Computed values

wurtzite AlN, H$_{i}$–V$_{N}$ by r²SCAN (remark: the atom fills the vacancy) -> (2+/0) thermodynamic transition level above the valence band edge 2.62 eV